Simulation summary

P6$_3$/mmc TiSe(10-10) on P6$_3$/mmc LiO(10-12) | r²SCAN+rVV10 with HSE06 band edges (remark: this method failed a lab check: a barrier's change between two metals on one substrate) | electron barrier: 1.48 eV | hole barrier: 2.88 eV
Im-3m Li(110) on P6$_3$mc AlN(11-20), lattice match 2 | r²SCAN+rVV10 with HSE06 band edges (remark: this method failed a lab check: a barrier's change between two metals on one substrate) | electron barrier: 2.40 eV | hole barrier: 3.24 eV
Cmcm ZrSi$_2$(010) on P-4m2 Ga$_2$AsP(001) [zincblende (100)] | r²SCAN+rVV10 with HSE06 band edges (remark: this method failed a lab check: a barrier's change between two metals on one substrate) | electron barrier: 1.02 eV | hole barrier: 0.738 eV
Fd-3m HfW$_2$(111) on R-3 MgPSe$_3$(0001) | r²SCAN+rVV10 with HSE06 band edges (remark: this method failed a lab check: a barrier's change between two metals on one substrate) | electron barrier: 1.05 eV | hole barrier: 1.95 eV
R-3m PdCoO$_2$(01-12) on F-43m BN(110) | r²SCAN+rVV10 with HSE06 band edges (remark: this method failed a lab check: a barrier's change between two metals on one substrate) | electron barrier: 3.44 eV | hole barrier: 2.35 eV
Pm-3m NbRh3(110) on P21/m ZrSe3(001) | r²SCAN+rVV10 with HSE06 band edges (remark: this method failed a lab check: a barrier's change between two metals on one substrate) | electron barrier: -0.00718 eV | hole barrier: 0.954 eV
I4/m Ti$_5$Se$_4$(100) on Pnma SrV$_2$O$_6$(001) | r²SCAN+rVV10 with HSE06 band edges (remark: this method failed a lab check: a barrier's change between two metals on one substrate) | electron barrier: 0.522 eV | hole barrier: 3.68 eV
P4$_2$/mnm IrO$_2$(110) on P4$_2$/mnm MgF$_2$(110) | r²SCAN+rVV10 with HSE06 band edges (remark: this method failed a lab check: a barrier's change between two metals on one substrate) | electron barrier: 4.22 eV | hole barrier: 5.41 eV
P6$_3$/mmc Mg(0001) on P2$_1$/c ZrO$_2$(110) | r²SCAN+rVV10 with HSE06 band edges (remark: this method failed a lab check: a barrier's change between two metals on one substrate) | electron barrier: 0.805 eV | hole barrier: 4.40 eV [lab value: Mg on ZrO2: Schottky barrier for electrons 2.6 eV (ALD film on (100) Si, internal photoemission)]
I4/mmm Pt$_2$Si(100) on C2/m Gd$_3$BiO$_3$(100) | r²SCAN+rVV10 with HSE06 band edges (remark: this method failed a lab check: a barrier's change between two metals on one substrate; 4f levels left out) | electron barrier: 1.09 eV | hole barrier: -0.467 eV
Fm-3m PtSn2(111) on P-3m1 CaMg2N2(0001) | r²SCAN+rVV10 with HSE06 band edges (remark: this method failed a lab check: a barrier's change between two metals on one substrate) | electron barrier: 2.13 eV | hole barrier: 1.18 eV
I4/mmm TaNi2(112) on Pm-3m KZnF3(100) | r²SCAN+rVV10 with HSE06 band edges (remark: this method failed a lab check: a barrier's change between two metals on one substrate) | electron barrier: 2.88 eV | hole barrier: 3.50 eV